DFT results

HSE06+D3 gives C₁₄H₈S₂ (P2₁/c, #14) (pressure: 4 GPa) an electron band mass of 1.35 m_0.
r2SCAN gives Sc₂TaNbO₈ (Pnc2, #30) (under biaxial strain of +2.4% in the (001) plane, other dimensions fixed) (remark: doubtful) an electron band mass of 1.39 m_0.
TASK predicts that Si₂C₃ (C2/m, #12) (under uniaxial strain of +2% in the [100] direction, other dimensions fixed) has an electron band mass of 0.54 m_0.
rVV10 gives C10H14O4Pt (P-1) (+1% biaxial strain in the (001) plane, other dimensions held) an electron band mass of 2.94 m_0.
HSE06 gives Cs₃NaAu₂Sb₂ (Pm, #6) an electron band mass of 0.43 m_0.
HLE17 predicts that CdZn₃S₂Se₂ (Pmm2, #25) has an electron band mass of 0.19 m_0.
r2SCAN gives In₃AlP₃As (Cm, #8) (-1.2% (010) biaxial strain) an electron band mass of 0.11 m_0.
r2SCAN+D3(BJ) gives C₅H₄P₂O₃Se₂ (P1̄, #2) (pressure: 2 GPa) (remark: doubtful) an electron band mass of 2.14 m_0.
PBEsol gives BaBi2S4 (Cmcm) an electron band mass of 0.25 m_0.
r2SCAN gives K₂LaNb₅O₁₅ (P4/mbm, #127) (under biaxial strain of -3.6% in the (001) plane, other dimensions fixed) an electron band mass of 0.74 m_0.
PBEsol gives SrBrCl (Cmmm, #65) an electron band mass of 0.39 m_0.
rev-vdW-DF2 gives NbOBrI2 (C2/m) (+1% biaxial strain in the (010) plane, other dimensions held) an electron band mass of 2.20 m_0.
vdW-DF-C09 gives BiF4 (P1) an electron band mass of 0.94 m_0.
WC gives orthorhombic ZnSiN2 (Pna21) an electron band mass of 0.33 m_0.
r2SCAN gives Ba2In2O5 (Ima2) (+0.5% biaxial strain in the (001) plane) an electron band mass of 0.27 m_0.
LDA gives carbon ditelluride (Pbcn, #60) (-1.6% (001) biaxial strain) (remark: doubtful) an electron band mass of 0.62 m_0.
PBEsol gives BaCa₅O₆ (C2/m, #12) (+3% (001) biaxial strain) (remark: doubtful) an electron band mass of 0.56 m_0.
PBEsol gives MnHfF₆ (R3̄, #148) (remark: doubtful) an electron band mass of 2.04 m_0.
HSE06+D3(BJ) predicts that C8H12 (C2/c) (at 6 GPa) has an electron band mass of 0.94 m_0.
r2SCAN predicts that RaO (P63/mmc) has an electron band mass of 0.26 m_0.
WC gives Sr₂Ca₂SiGe (Imma, #74) (under biaxial strain of +3% in the (001) plane, other dimensions fixed) an electron band mass of 0.27 m_0.
WC gives powellite (calcium molybdenum oxide) (strained +2.25% in shear between [110] and [001]) an electron band mass of 2.80 m_0.
TASK gives Ag3GeF7 (R3m) (+3% uniaxial strain along [11-20]) an electron band mass of 0.54 m_0.
HSE06 predicts that SrPb₂SnTe₃S (Pm, #6) (under uniaxial strain of +2% in the [100] direction, other dimensions fixed) has an electron band mass of 0.35 m_0.